Computed values

Task: estimate the ωB97M-V//ωB97X-D3(BJ) result for the gas-phase dissociative ionization e⁻ + Ir(MeCp)(C2H4) → Ir(C2H4) + MeCp⁺ + 2 e⁻ (remark: not checked against measurements; a ground state's spin is unsure).
Answer: thermochemical threshold energy at 0 K 11.89 eV

Q: What does PBE0-D3(BJ)//ωB97X-D3(BJ) give for the gas-phase dissociative ionization e⁻ + Zn(dmae) → Zn + dmae⁺ (rearranged) + 2 e⁻ (dmae: 2-dimethylaminoethoxo) (remark: not checked against measurements)?
A: The thermochemical threshold energy at 0 K is 6.59 eV.

Q: What does PBE0-D3(BJ)//ωB97X-D3(BJ) give for the gas-phase ion-pair formation e⁻ + RhCp(SMe2) → Rh(SMe2)⁺ + Cp⁻ + e⁻ (remark: not checked against measurements; a ground state's spin is unsure)?
A: The thermochemical threshold energy at 0 K is 7.54 eV.

Q: What does ωB97M-V//ωB97X-D3(BJ) give for the gas-phase dissociative electron attachment e⁻ + SnH2(SiH3) → SnH(SiH3) + H⁻ (remark: not checked against measurements)?
A: The thermochemical threshold energy at 0 K is 1.38 eV.

Q: What does B2GP-PLYP-D3(BJ)//ωB97X-D3(BJ) give for the gas-phase dissociative electron attachment e⁻ + Rh(acac)(C4H6) → Rh(acac)⁻ + 1,3-C4H6 (acac: acetylacetonato, ligand: butadiene) (remark: not checked against measurements; a ground state's spin is unsure)?
A: The thermochemical threshold energy at 0 K is 3.02 eV.

Q: What does ωB97M-V//ωB97X-D3(BJ) give for the gas-phase dissociative ionization e⁻ + GeMe3(CF3) → GeMe3⁺ + CF3 + 2 e⁻ (remark: not checked against measurements)?
A: The thermochemical threshold energy at 0 K is 9.84 eV.

Q: What does r²SCAN-D4//ωB97X-D3(BJ) give for the gas-phase dissociative ionization e⁻ + InH2(NEt2) → InH(NEt2)⁺ + H + 2 e⁻ (remark: not checked against measurements)?
A: The thermochemical threshold energy at 0 K is 8.93 eV.

Q: What does CCSD(T)//ωB97X-D3(BJ) give for F⁺ fragment ion production via e⁻ + TiF2Cl → TiFCl + F⁺ + 2e⁻ in the gas phase (remark: not checked against measurements)?
A: The thermochemical threshold energy at 0 K is 23.71 eV.